With RPBE//rev-vdW-DF2, we obtain for Ir(CH2CHCH2)3 adsorbed on the Ir(111) surface precovered with 5.6 × 10^14 NH/cm² (periodic surface cell of 1.61 square nanometres) (remark: the same calculation in rev-vdW-DF2 missed its lab check on clean surfaces; the layer has a lower arrangement that the search missed; the search may have missed a lower arrangement of the layer; it binds differently on the clean surface) an adsorption energy difference from the bare surface (positive if weaker) of 0.18 eV.
With PBE0-D3(BJ)//ωB97X-D3(BJ), we obtain for the gas-phase protolysis Hf(N(CH3)2)3Cp + HI → Hf(N(CH3)2)3I + CpH (remark: the same calculation in ωB97M-V missed its lab check on activation energies; a far lower saddle may exist) a ΔH‡(298 K) relative to separated reactants on the singlet surface of 99.1 kJ/mol.
With DFT (r2SCAN), we obtain for an extra Ga atom in amorphous La2Si2O7 (Fermi level at mid-gap) (remark: not checked against measurements; a learned potential made the glass) a preferred charge state of 3 e.
With DD-PBE0 on HSE06 geometries, we obtain for a Sc–Ta defect pair (ScHf–TaHf) in monoclinic hafnium(IV) oxide (P2_1/c) (charge +1, spin 1/2, about C1 symmetry, nucleus: Ta with 7 O at 1.94 to 2.23 Å, part of the defect, 5.35 Å from the atom with the most spin) (remark: transition-metal guests' couplings missed their lab check; the isotropic part lacks core polarization) an A_dip(¹⁸¹Ta) (A∥ = A_iso + 2A_dip) of 0.04 MHz.